Within one-shot HSE06 on r2SCAN+rVV10 orbitals and geometries, a free-standing ZrO<sub>2</sub> slab (parent phase: tetragonal P42/nmc, orientation: (101), cation layers: 6) (indexed with a = 3.6 Å, b = 3.6 Å, c = 5.2 Å, clean slab, 1 Zr replaced by Sr in the middle layers, with 1 O vacancy, per 45 Å² cell) (remark: not checked against measurements; the doped film is only metastable) is found to have an E<sub>sol</sub> vs. SrO (rock salt, consumed) and ZrO<sub>2</sub> (monoclinic, released) of -0.027 eV per Sr.

A B–vacancy defect pair (BAl–VAl) in wurtzite AlN (P6<sub>3</sub>mc) (charge -3, atom: B with 4 N at 1.50 to 1.76 Å, part of the defect) was studied in DFT (r2SCAN), where its ground-state Bader charge of B equals 2.14 e.

Ga3 Hf2 (Fdd2) (r2SCAN cell and atomic positions, with b > a > c) was studied in r2SCAN + SOC, where its v<sub>F</sub> (Fermi-surface average) equals 4.71 ×10⁵ m/s.

Within HSE06 ΔSCF on r2SCAN+rVV10 geometries, a C atom (bonded to N and 3 C; one of 2 alike) of intact adsorbed SiH2(NHtBu)2 on pristine (0001) facet of α-phase Al<sub>2</sub>O<sub>3</sub> (adsorbed at a surface density of 0.73 × 10¹⁴ per cm²) (remark: not checked against measurements; partly dissociated, with a bond stretched by over 18%; a bond of the surface opens) is found to have a core-level C 1s binding-energy shift (relative to C bonded to N and 3 C in gaseous SiH2(NHtBu)2) of -0.26 eV.

a Si dangling bond (backed by two Si and one O) with added OH near the interface of HfO2/SiO2 on Si(001) (distance from interface 1 0.6 Å, within Si, upper (001) face adjoining SiO<sub>2</sub>) was studied in hybrid DFT (HSE06) (remark: one site in one model; the site was built around H, so may be tight; a lower structure may be missing; not checked against measurements), where its passivation reaction energy (negative if exothermic) exchanging atoms with O2 molecules and H2 molecules (Fermi level at mid-gap of Si) equals -4.43 eV and its energy of the passivation reaction consuming H<sub>2</sub>O and liberating 1/2 H<sub>2</sub>, for a Fermi level in the middle of the Si gap (negative values exothermic) equals -1.82 eV.

the gas-phase dissociative electron attachment e⁻ + PEt2 → PEt + C2H5⁻ was studied in r2SCAN-D4//ωB97X-D3(BJ) (remark: not checked against measurements), where its thermodynamic threshold energy at 0 K equals 3.03 eV.

Within optB88-vdW//r2SCAN+rVV10, the reaction [C4H10O3P]H* + HfCp(NMe2)3 → [C4H10O3P]Hf(C5H5)(NMe2)2* + HNMe2 (HfCp(NMe2)3 = (cyclopentadienyl)tris(dimethylamido)hafnium) at a full inhibitor layer of butylphosphonic acid (bound by BuPO3H2 + OH* → PC4H10O3* + H2O; 3.3 per nm²) on amorphous HfO<sub>2</sub> with 6.7 OH/nm² (1.19 nm² supercell) (remark: not checked against measurements; one patch of a glass that a learned potential made) is found to have a ΔE<sub>r</sub> for forming the adsorbed products from the non-interacting reactants of -0.94 eV and a ΔE<sub>rxn</sub> (separated reactants → separated products) of -0.84 eV.

Within r2SCAN+rVV10, the reaction P=O + HF → P(F)-OH of one molecule with one P=O bond in BPSG oxide with atomic ratios B/Si = 3/14 and P/Si = 2/14 (simulation cell Si<sub>28</sub>B<sub>6</sub>P<sub>4</sub>O<sub>75</sub>) (at one 1.46 Å bond picked for a low transition state and for a low product, with the attacked P bonded to 4 O, and the double bond's O to 1 P) (remark: this method missed its lab check on reaction energies; the glass is a bond-switching model) is found to have a ΔE<sub>r</sub> with respect to the isolated gas molecule and the empty glass host (exothermic if < 0) of -0.61 eV.